Computed values

formula & symmetry & system & method & remark & result \\
\hline
CaRuPtSi2 & I-4m2 & Ga-on-Si substitution (Ga(Si)), 1 in every 10 substituted & HSE06 hybrid DFT & - & N(E) within ~0.4 eV of EF 0.269 states/eV per atom \\
Pb2TiNbO6 & P4/mmm & Sn-on-Pb substitution (Sn(Pb)), 1 in every 8 substituted & r²SCAN+SOC & - & N(E) within ~0.4 eV of EF 0.319 states/eV per atom \\
SnGe11 & Pmm2 & neutral Li interstitial, 24-atom cell & DFT (PBEsol) & - & N(E) within ~0.4 eV of EF 0.207 states/eV per atom \\
LaPd4Ag2 & I4/mmm & Au-on-Ag substitution (Au(Ag)), 1 in every 8 substituted & r²SCAN+D3(BJ)-ATM & - & N(E) within ~0.4 eV of EF 0.363 states/eV per atom \\
molybdenum diphosphide & Cmc21 & F-on-P substitution (F(P)) (5-fold site), 1 in every 24 substituted & r2SCAN meta-GGA & - & N(E) within ~0.4 eV of EF 0.297 states/eV per atom \\
La2Ir2Cu & C2/m & - & vdW-DF2 & - & N(E) within ~0.4 eV of EF 0.608 states/eV per atom \\
PtAu2 & I4/mmm & - & BLYP & - & N(E) within ~0.4 eV of EF 0.455 states/eV per atom \\
WCr3 & Fm-3m & - & DFT (PBEsol) & doubtful & N(E) within ~0.4 eV of EF 0.796 states/eV per atom \\
NbCoAl & I4mm & V substituting for Nb, 1 in 9 & HSE06 hybrid DFT & - & N(E) within ~0.4 eV of EF 0.338 states/eV per atom; DOS spin polarization near EF -6.98 %; total spin moment ms of the cell 16.1 Bohr magnetons; largest atomic spin magnetic moment 1.726 Bohr magnetons \\
Sn2Pt3S2Se8 & P3m1 & - & r2SCAN meta-GGA & - & N(E) within ~0.4 eV of EF 0.114 states/eV per atom \\
Ba6RhSb2 & P31m & neutral Ba vacancy (11-fold site), 27-atom cell & DFT (PBEsol) & doubtful: a label or description may not fit the structure that was computed & N(E) within ~0.4 eV of EF 0.770 states/eV per atom \\
zeta′-Au5Sn & - & Ca-on-Au substitution (Ca(Au)) (next to 10 Au and 2 Sn), 1 in every 20 substituted & DFT (PBEsol) & - & N(E) within ~0.4 eV of EF 0.301 states/eV per atom \\
ZrFeP & Pnma & - & DFT-LDA & - & N(E) within ~0.4 eV of EF 0.708 states/eV per atom \\
Mg3Lu3Ir2Au & P-62m & - & DFT (PBEsol) & - & N(E) within ~0.4 eV of EF 0.561 states/eV per atom \\
tin ditelluride & P-3m1 & - & HSE06 hybrid DFT & doubtful & N(E) within ~0.4 eV of EF 0.511 states/eV per atom \\
Rh2NiGa3 & P4/mmm & neutral Rh-on-Ni antisite defect (Rh(Ni)), calculated in a cell of 24 atoms & MS1 & - & N(E) within ~0.4 eV of EF 0.414 states/eV per atom \\
VPt & P4/mmm & - & r2SCAN meta-GGA & - & N(E) within ~0.4 eV of EF 0.750 states/eV per atom \\
YCuSi & P63/mmc & Al-on-Si substitution (Al(Si)), 1 in every 8 substituted & r²SCAN+SOC & - & N(E) within ~0.4 eV of EF 0.406 states/eV per atom \\
Cu7BiO12 & Im-3 & neutral Cu vacancy (V(Cu)) (4-fold site), calculated in a cell of 40 atoms & HSE06 hybrid DFT & - & N(E) within ~0.4 eV of EF 0.253 states/eV per atom \\
Ga3AlN3As & Pm & neutral N vacancy (V(N)) (site 4 of 6), calculated in a cell of 32 atoms & r²SCAN+D4 & - & N(E) within ~0.4 eV of EF 0.100 states/eV per atom \\
La2Pd3ZnGe4 & C222 & Sn-on-Ge substitution (Sn(Ge)) (site 2 of 3), 1 in every 12 substituted & r²SCAN+SOC & - & N(E) within ~0.4 eV of EF 0.390 states/eV per atom \\
Ti4V3C3N4 & R3m & Sn-on-Ti substitution (Sn(Ti)) (site 1 of 4), with 25% tin & BEEF-vdW & - & N(E) within ~0.4 eV of EF 0.487 states/eV per atom \\
YSc2Rh3 & P4/mmm & - & HSE06 hybrid DFT & - & N(E) within ~0.4 eV of EF 0.298 states/eV per atom \\
TaNbW2 & P4/mmm & Zr substituting for Nb, 1 in 8 & r²SCAN+SOC & - & N(E) within ~0.4 eV of EF 0.798 states/eV per atom \\
MnAu5Zn2 & Pbam & neutral Au vacancy (site 1 of 3), 32-atom cell & r2SCAN meta-GGA & - & N(E) within ~0.4 eV of EF 0.322 states/eV per atom; DOS spin polarization near EF -11.54 %; total spin moment ms of the cell 17.3 Bohr magnetons; largest atomic spin magnetic moment 4.304 Bohr magnetons \\
Mg5CdGa2 & Amm2 & - & DFT-LDA & - & N(E) within ~0.4 eV of EF 0.331 states/eV per atom \\
Ga6N5Sb & Pm & neutral Ga vacancy (V(Ga)) (site 4 of 6), calculated in a cell of 24 atoms & AM05 & - & N(E) within ~0.4 eV of EF 0.305 states/eV per atom \\
V4Cr3Ru & Pmmm & neutral vanadium vacancy (Vac(V)) (next to 4 Cr and 4 Ru), calculated in a cell of 32 atoms & r2SCAN meta-GGA & - & N(E) within ~0.4 eV of EF 0.817 states/eV per atom \\
CaLaPt4Sn2 & P-6m2 & Cd-on-Sn substitution (Cd(Sn)), 1 in every 8 substituted & r²SCAN+D3(BJ)-ATM & - & N(E) within ~0.4 eV of EF 0.456 states/eV per atom \\
ScWCr4 & F-43m & - & DFT-LDA & - & N(E) within ~0.4 eV of EF 0.795 states/eV per atom \\
Sc5S7 & C2/m & neutral S vacancy (V(S)) (site 2 of 4), calculated in a cell of 36 atoms & r2SCAN meta-GGA & - & N(E) within ~0.4 eV of EF 0.311 states/eV per atom \\
Pt5GaAs & P4/mmm & - & LDA (VWN) & - & N(E) within ~0.4 eV of EF 0.243 states/eV per atom \\